First-principles data

Calculations on Ni1 Sn1 (Pbam, #55) with r2SCAN meta-GGA yield a mean atoms-in-molecules (AIM) basin volume for Ni of 13.3 Å^3 and a mean atoms-in-molecules (AIM) basin volume for Sn of 19.4 Å^3.
With r²SCAN+rVV10, we obtain for C₁₀H₁₀CdI₂N₁₀ (P-1, #2) a mean atoms-in-molecules (AIM) basin volume for Cd of 21.1 Å^3, a mean atoms-in-molecules (AIM) basin volume for C of 8.5 Å^3, a mean atoms-in-molecules (AIM) basin volume for N of 14.4 Å^3, a mean atoms-in-molecules (AIM) basin volume for H of 5.3 Å^3 and a mean atoms-in-molecules (AIM) basin volume for I of 55.4 Å^3.
With r²SCAN+U, we obtain for Cu3 O12 Pd4 Sr1 (Im-3, #204) a mean atoms-in-molecules (AIM) basin volume for Sr of 14.0 Å^3, a mean atoms-in-molecules (AIM) basin volume for Cu of 9.5 Å^3, a mean atoms-in-molecules (AIM) basin volume for Pd of 10.8 Å^3 and a mean atoms-in-molecules (AIM) basin volume for O of 10.4 Å^3.
Calculations on Ca4 Ge1 I4 (C2/m, #12) with r²SCAN+rVV10 yield a mean atoms-in-molecules (AIM) basin volume for Ca of 15.3 Å^3, a mean atoms-in-molecules (AIM) basin volume for Ge of 47.0 Å^3 and a mean atoms-in-molecules (AIM) basin volume for I of 50.7 Å^3.
Calculations on In1 Sc1 Se3 Zn1 (P2₁/m, #11) with r²SCAN+rVV10 yield a mean atoms-in-molecules (AIM) basin volume for Zn of 13.3 Å^3, a mean atoms-in-molecules (AIM) basin volume for Sc of 10.8 Å^3, a mean atoms-in-molecules (AIM) basin volume for In of 29.8 Å^3 and a mean atoms-in-molecules (AIM) basin volume for Se of 32.1 Å^3.
With r²SCAN+rVV10, we obtain for Ni1 Se4 Th5 (I4/m, #87) a mean atoms-in-molecules (AIM) basin volume for Ni of 25.8 Å^3, a mean atoms-in-molecules (AIM) basin volume for Th of 24.3 Å^3 and a mean atoms-in-molecules (AIM) basin volume for Se of 28.0 Å^3.
With r2SCAN meta-GGA, we obtain for ordered Ba₀.₅Ca₀.₅Au (P4/mmm, #123) a mean atoms-in-molecules (AIM) basin volume for Ba of 27.2 Å^3, a mean atoms-in-molecules (AIM) basin volume for Ca of 13.9 Å^3 and a mean atoms-in-molecules (AIM) basin volume for Au of 34.2 Å^3.
Calculations on Ag2 F8 Ni1 (P2₁/c, #14) with r²SCAN+U yield a mean atoms-in-molecules (AIM) basin volume for Ag of 14.1 Å^3, a mean atoms-in-molecules (AIM) basin volume for Ni of 8.6 Å^3 and a mean atoms-in-molecules (AIM) basin volume for F of 13.5 Å^3.
Calculations on Ca2 Ir1 O6 Sc1 (P2₁/c, #14) with r2SCAN meta-GGA yield a mean atoms-in-molecules (AIM) basin volume for Ca of 11.5 Å^3, a mean atoms-in-molecules (AIM) basin volume for Sc of 8.1 Å^3, a mean atoms-in-molecules (AIM) basin volume for Ir of 11.1 Å^3 and a mean atoms-in-molecules (AIM) basin volume for O of 12.8 Å^3.
With r2SCAN meta-GGA, we obtain for As2 Ga2 Sr1 (P6₃/mmc, #194) a mean atoms-in-molecules (AIM) basin volume for Sr of 19.3 Å^3, a mean atoms-in-molecules (AIM) basin volume for Ga of 19.5 Å^3 and a mean atoms-in-molecules (AIM) basin volume for As of 31.9 Å^3.
Calculations on Nd2BC (C2/m) with r²SCAN+rVV10 yield a mean atoms-in-molecules (AIM) basin volume for Nd of 28.3 Å^3, a mean atoms-in-molecules (AIM) basin volume for B of 12.8 Å^3 and a mean atoms-in-molecules (AIM) basin volume for C of 17.3 Å^3.
With r2SCAN meta-GGA, we obtain for ordered Sc₀.₁₂₅Ga₀.₈₇₅N (Cm, #8) a mean atoms-in-molecules (AIM) basin volume for Sc of 9.4 Å^3, a mean atoms-in-molecules (AIM) basin volume for Ga of 9.4 Å^3 and a mean atoms-in-molecules (AIM) basin volume for N of 14.0 Å^3.
With r2SCAN meta-GGA, we obtain for Bi2 Ge1 Pd3 (Cmc2₁, #36) a mean atoms-in-molecules (AIM) basin volume for Pd of 18.7 Å^3, a mean atoms-in-molecules (AIM) basin volume for Ge of 15.8 Å^3 and a mean atoms-in-molecules (AIM) basin volume for Bi of 25.0 Å^3.
With r²SCAN+U, we obtain for Cu3 Nb2 O8 (P-1, #2) a mean atoms-in-molecules (AIM) basin volume for Cu of 10.0 Å^3, a mean atoms-in-molecules (AIM) basin volume for Nb of 9.9 Å^3 and a mean atoms-in-molecules (AIM) basin volume for O of 14.0 Å^3.
With r2SCAN meta-GGA, we obtain for In4Sn3O12 (P1) a mean atoms-in-molecules (AIM) basin volume for In of 11.7 Å^3, a mean atoms-in-molecules (AIM) basin volume for Sn of 10.2 Å^3 and a mean atoms-in-molecules (AIM) basin volume for O of 12.8 Å^3.
With r2SCAN meta-GGA, we obtain for Re4 Si2 Th1 (Pnnm, #58) a mean atoms-in-molecules (AIM) basin volume for Th of 20.4 Å^3, a mean atoms-in-molecules (AIM) basin volume for Re of 17.1 Å^3 and a mean atoms-in-molecules (AIM) basin volume for Si of 14.2 Å^3.